{"formula": "Si2CN4", "sg": "No. 41", "case": "substitutional Cu impurity at the Si site (CuSi)", "xc": "DD-RSH-CAM", "remark": "the carriers may be the host's own; a charge may not be stable; a further charge may be stable; this method missed its lab check", "highest stable charge state [e]": 3, "lowest stable defect charge state [e]": -3}